Simulation summary

According to RPBE harmonic vibrations, the Os3Ge layer on the (0001) face of osmium held at 285 °C has a C–O stretching mode of atop-bound CO of 2002 cm^-1. At the RPBE harmonic vibrations level, a layer of Rh3Ag on the (111) face of rhodium (strain +2%, temperature 150 °C) shows a C–O stretching mode of atop-bound CO of 2012 cm^-1. At the RPBE harmonic vibrations level, +1.5% strained Ir(111) at 400 °C shows a C–O stretching mode of atop-bound CO of 2043 cm^-1. At the RPBE harmonic vibrations level, the bimetallic Rh/Ru(0001) surface subjected to +1.5% strain at a temperature of 220 °C shows a C–O stretching mode of atop-bound CO of 2019 cm^-1.